First-principles data

compound; symmetry; system; theory; result
InGaSb2N4; P3m1; on the lattice of InGaAl2N4; GGA-PBEsol; "mean distance to the closest neighbouring atom 1.928 Å; average of the 4 shortest interatomic distances from the Sb site 2.081 Å"
ordered Cd0.5Zn0.5Te; P3m1; -3% uniaxial strain along [11-20], other dimensions held; GGA-PBE; "mean distance to the closest neighbouring atom 2.704 Å; distance from tellurium to the closest atom in its first coordination shell 2.662 Å; maximum distance from Te to its first-shell neighbors 2.833 Å"
Sn2CoZnS4; P4/mmm; on the lattice of Pb2CoZnS4; GGA-PBEsol; "mean distance to the closest neighbouring atom 2.355 Å; average of the 8 shortest interatomic distances from the Sn site 3.074 Å"
SbB3N4; Imm2; on the lattice of AlB3N4; PBE+D3(BJ); "mean distance to the closest neighbouring atom 1.487 Å; average of the 3 shortest interatomic distances from the Sb site 1.819 Å"